Compound	System	Functional	Remark	Hf 4f7/2 chemical shift referenced to the substrate's own Hf 4f7/2 line [eV]	Initial-state part of BE(Hf 4f7/2) − BE(substrate Hf 4f7/2) [eV]	Final-state contribution to the Hf 4f7/2 core-level shift relative to the substrate peak [eV]
fluorinated monoclinic HfO2(001), with 7.6 bridging F per nm²	surface Hf atom (bonded to 4 O and 2 F, and to N of the adsorbate; 0.9 Å below the adsorbate-free surface's top heavy atom; one of 2 alike) beside intact adsorbed Hf(NMe2)4, coverage 0.95 per nm²	r²SCAN ΔSCF on r²SCAN+rVV10 geometries	its lab check passed, but had no case like this; one of several forms of this termination; the surface is metastable, as it has a lower form; less sure for a transition metal in a compound	-0.09	-0.20	0.11